Calculated properties

At the r²SCAN+rVV10 level, the etch step (*O)SiF3 + CHF3(g) → *OCHF2 + SiF4(g) (CHF3 breaking the last Si-O back bond; once the site has reacted with 2 HF) on F-terminated α-cristobalite SiO2(101) (4.9 F nm⁻²) (1.63 nm² supercell) (remark: not checked against measurements) shows an initial-state adsorption energy Ead (negative for binding) of -0.22 eV, a ΔE_rxn with reactants and products at infinite separation of -0.05 eV, an energy of the adsorbed products relative to the separated reactants of -0.31 eV and an E_des of the gaseous product of 0.26 eV.
At the rev-vdW-DF2//r²SCAN+rVV10 level, the reaction Si-H* + RuCp2 → Si-Ru(C5H5)* + CpH (ligand exchange on a hydrogen-ended surface) on H-saturated Si(100)-(2×1) dimer surface, one H per dimer atom (surface cell area 1.18 nm²) (remark: not checked against measurements) shows a pre-reaction adsorption energy, negative when bound of -0.53 eV and an energy of the separated products relative to the separated reactants of 1.25 eV.